* CaZn in Cmcm, neutral H interstitial, 24-atom cell, Ca-rich: LDA (remark: doubtful: it includes the strain energy of another functional's geometry) defect formation enthalpy ΔHf -0.53 eV
* SrGa3Al4 in P4/mmm, Ge(Al) center, site fraction 1/16: MACE-MPA-0 (machine-learned potential) substitution energy E_sub 0.30 eV
* TaS2, As(S) center in a sheet, with 7.14% arsenic: r2SCAN distance between the outermost atomic planes 3.410 Å, ⟨dNN⟩ (dopant site, 3-fold coordination) 2.594 Å, ΔA_atom/A_atom 0.342 %
* L12 CrPt3 in Pm-3m, Ta(Cr) center, site fraction 1/8: LDA average DOS within approximately ±0.4 eV of the Fermi level 1.045 states/eV per atom, electron spin polarization in an energy window around EF 61.04 %, maximum local spin moment 2.753 Bohr magnetons
* SrRh2O6 in P-31m, neutral O interstitial, 27-atom cell, from the pure elements: HSE06 (remark: doubtful: it includes the strain energy of another functional's geometry) defect formation enthalpy ΔHf 0.44 eV
* V3Ga2(100) surface in P4/mbm, 13.0 Å thick layer: r2SCAN average DOS within approximately ±0.2 eV of the Fermi level 0.743 states/eV per atom
* Sc3Ir2Cu in Cmmm, neutral He(i) center, 24-atom supercell, elemental reference states: PBEsol defect formation enthalpy ΔHf 2.47 eV
* Nb6Mo5Co in Immm, (001) surface, 13.5 Å film: PET-OMat-S (machine-learned potential) surface formation energy 2.61 J/m^2
* PdCu2Al(110) surface in F-43m, 6.3 Å thick layer: EAM (force field) surface formation energy 1.41 J/m^2
* HfZrCuSi4, film, in (001) orientation,, thickness: approx. 7 Å, indexing: ordered cell, substitution: Zn for outermost Cu: PBEsol average DOS within approximately ±0.2 eV of the Fermi level 0.420 states/eV per atom
* VPdAu(110) surface in I4mm, 9.7 Å thick layer: HSEsol average DOS within approximately ±0.2 eV of the Fermi level 0.643 states/eV per atom
* CaSnF6 in Fm-3m, (001) surface, 12.7 Å film: r2SCAN surface formation energy 0.36 J/m^2
* Mn3AuN in Pm-3m, neutral B(i) center, 35-atom supercell, elemental reference states: PBEsol (remark: not the ground state) defect formation enthalpy ΔHf 0.48 eV
* Sc3IrO6 in R-3: GW (G0W0 from r²SCAN) calculated largest gap near EF 3.922 eV, calculated HOMO-LUMO gap 3.922 eV
* K2Cu3Ge5O14 in P-1: r²SCAN+rVV10 maximum local spin moment 0.690 Bohr magnetons
* Cu5Sb, film, in (010) orientation,, ca. 8 Å thick, outermost antimony exchanged for arsenic: HISS (remark: doubtful) electron work function 4.45 eV